DFT results

Zn2Rh3Lu3Mg [Amm2] / DFT-r2SCAN / a-axis length 3.845 Å / unit-cell parameter b 12.26 Å / lattice constant c 7.056 Å / crystallographic density Dx 9.872 g/cm3 / avg. NN distance rNN 2.687 Å / average distance between Zn and its 12 nearest neighbours 2.948 Å
Ir4Fe5 [I4/mmm], (110) face, 11.0 Å thick film / PBEsol+DMFT / theoretical band gap Eg 0.0 eV
TiCo3Al2 [Cmmm], neutral Al vacancy (site 2 of 3), 36-atom cell / DFT-PBEsol / mean radial displacement of the defect's first coordination shell (positive outward) 0.007 Å / maximum host-atom displacement 0.044 Å
Rb2CdSbH [P21/m] / DFT-r2SCAN / minimum atomic pair distance r_min 1.865 Å
In3Rh2Ti3 [P-62m], neutral In vacancy, 24-site supercell, all Δμ = 0 relative to the elemental phases / DFT-HSE06 (remark: doubtful: it includes the strain energy of another functional's geometry) / E_f 2.3 eV
CoNi4Cu3 [P3m1] / DFT-r2SCAN / bulk modulus K 189 GPa
Ga2Cu2ZrY [P-6m2], (11-20) face, 8.5 Å thick film / PET-OMat-S (machine-learned potential) / surface energy γ 1.5 J/m²
CaAg2In [P63/mmc] / DFT-HSE06 (remark: doubtful: it includes the strain energy of another functional's geometry) / enthalpy of formation -0.3 eV per atom
ordered Mg0.5Cd0.125Zn0.375O [P1], neutral Mg vacancy (site 1 of 4), 32-site supercell, all Δμ = 0 relative to the elemental phases / SevenNet-0 (machine-learned potential) / E_f 7.7 eV
ordered Cs0.2Rb0.8Br [I4/mmm], (110) face, 10.4 Å thick film / DFT-PBEsol / electron affinity χ 1.5 eV
Pt6AuCu5 [Immm], neutral Cu vacancy (site 2 of 3), 36-atom cell / BEEF-vdW / DOS near EF (about ±0.4 eV) 1.033 states/eV per atom
strontium thioaluminate (SrAl2S4) [Cccm], Ge atom occupying an Al lattice site, on 1 of 12 sublattice sites / CAM-B3LYP / theoretical electronic gap between occupied and empty levels 3.599 eV / net spin magnetic moment per cell 1 Bohr magnetons / largest atomic spin magnetic moment 0.197 Bohr magnetons